Simulation summary

- gaseous SnMe3(NHMe), name: trimethyl(methylamido)tin: B2GP-PLYP-D3(BJ)//ωB97X-D3(BJ) (remark: not checked against measurements; the ion is at best metastable) adiabatic electron affinity -0.58 eV, E(neutral) − E(anion) at the anion's equilibrium geometry 0.76 eV
- gaseous Al(NEtMe)3, name: tris(ethylmethylamido)aluminium: ωB97M-V//ωB97X-D3(BJ) (remark: not checked against measurements; the ion is at best metastable) adiabatic electron affinity -0.32 eV, E(neutral) − E(anion) at the anion's equilibrium geometry 0.79 eV
- gaseous ZnEt2(PMe3), name: diethyl(trimethylphosphine)zinc: r2SCAN-D4//ωB97X-D3(BJ) (remark: not checked against measurements; the ion is at best metastable; a dipole-bound anion wouldn't show in this basis) adiabatic electron affinity (optimised anion fragmented but still loosely held together) -0.48 eV
- gaseous SbMe(NHMe), name: methyl(methylamido)antimony: ωB97M-V//ωB97X-D3(BJ) (remark: not checked against measurements) adiabatic electron affinity 0.87 eV
- gaseous YH(OH), name: hydrido(hydroxo)yttrium: ωB97M-V//ωB97X-D3(BJ) (remark: not checked against measurements) adiabatic electron affinity 0.77 eV
- gaseous SbH2(vinyl), name: dihydrido(vinyl)antimony: ωB97M-V//ωB97X-D3(BJ) (remark: not checked against measurements; the ion is at best metastable) adiabatic electron affinity -0.53 eV, E(neutral) − E(anion) at the anion's equilibrium geometry 0.54 eV
- gaseous Htriaz, name: 1,3-diisopropyltriazene: PBE0-D3(BJ)//ωB97X-D3(BJ) (remark: this method's mean absolute error is over its lab check's limit; more diffuse functions might bind the anion more; the ion is at best metastable) adiabatic electron affinity -0.62 eV
- gaseous SiH2Me, name: dihydrido(methyl)silicon: CCSD(T)//ωB97X-D3(BJ) adiabatic electron affinity 1.12 eV
- gaseous IrH2, name: iridium dihydride: PBE0-D3(BJ)//ωB97X-D3(BJ) (remark: not checked against measurements; a ground state's spin is unsure) adiabatic electron affinity 0.82 eV, E(neutral) − E(anion) at the anion's equilibrium geometry 0.81 eV
- gaseous Mo(O2CH), name: (formato)molybdenum: r2SCAN-D4//ωB97X-D3(BJ) (remark: not checked against measurements; a ground state's spin is unsure) adiabatic electron affinity 1.05 eV, E(neutral) − E(anion) at the anion's equilibrium geometry 1.63 eV
- gaseous CoH(CO)3, name: tricarbonylhydridocobalt: CCSD(T)//ωB97X-D3(BJ) (remark: not checked against measurements; spin-contaminated) adiabatic electron affinity 1.66 eV, E(neutral) − E(anion) at the anion's equilibrium geometry 2.16 eV
- gaseous RuH(PF3), name: hydrido(trifluorophosphine)ruthenium: r2SCAN-D4//ωB97X-D3(BJ) (remark: not checked against measurements; an electronic state is unsure) adiabatic electron affinity 1.33 eV, E(neutral) − E(anion) at the anion's equilibrium geometry 2.34 eV
- gaseous HO2, name: hydroperoxyl radical: PBE0-D3(BJ)//ωB97X-D3(BJ) (remark: this method's mean absolute error is over its lab check's limit) adiabatic electron affinity 0.72 eV
- gaseous CH3CClCH3: ωB97M-V//ωB97X-D3(BJ) (remark: not checked against measurements) adiabatic electron affinity 0.53 eV
- gaseous GaMe2(tBu), name: (tert-butyl)dimethylgallium: PBE0-D3(BJ)//ωB97X-D3(BJ) (remark: not checked against measurements; the ion is at best metastable) adiabatic electron affinity 0.05 eV, E(neutral) − E(anion) at the anion's equilibrium geometry 0.80 eV
- gaseous CF3CF2CCCF2: ωB97M-V//ωB97X-D3(BJ) (remark: not checked against measurements) adiabatic electron affinity 2.35 eV
- gaseous c-C4F7, name: heptafluorocyclobutyl radical: r2SCAN-D4//ωB97X-D3(BJ) (remark: this method's mean absolute error is over its lab check's limit) adiabatic electron affinity 2.96 eV
- gaseous Ir(OH), name: hydroxoiridium: r2SCAN-D4//ωB97X-D3(BJ) (remark: not checked against measurements; a ground state's spin is unsure) adiabatic electron affinity 1.31 eV
- gaseous CHFCHCH2: ωB97M-V//ωB97X-D3(BJ) (remark: not checked against measurements) adiabatic electron affinity 0.51 eV
- gaseous TaCl4(NCMe), name: (acetonitrile)tetrachlorotantalum: ωB97M-V//ωB97X-D3(BJ) (remark: not checked against measurements) adiabatic electron affinity 1.64 eV
- gaseous SiH3(NCO), name: (isocyanato)silane: ωB97M-V//ωB97X-D3(BJ) (remark: not checked against measurements; the ion is at best metastable) adiabatic electron affinity -0.39 eV, E(neutral) − E(anion) at the anion's equilibrium geometry 1.37 eV
- gaseous AlF3(NHMe2), name: (dimethylamine)trifluoroaluminium: CCSD(T)//ωB97X-D3(BJ) (remark: not checked against measurements; the ion is at best metastable; a dipole-bound anion wouldn't show in this basis) adiabatic electron affinity (optimised anion fragmented but still loosely held together) -0.69 eV
- gaseous AlH(NMe2)2, name: bis(dimethylamido)hydridoaluminium: r2SCAN-D4//ωB97X-D3(BJ) (remark: not checked against measurements; the ion is at best metastable) adiabatic electron affinity 0.02 eV, E(neutral) − E(anion) at the anion's equilibrium geometry 0.89 eV
- gaseous SiHF2I, name: difluoroiodosilane: B2GP-PLYP-D3(BJ)//ωB97X-D3(BJ) (remark: not checked against measurements) adiabatic electron affinity 0.43 eV, E(neutral) − E(anion) at the anion's equilibrium geometry 2.42 eV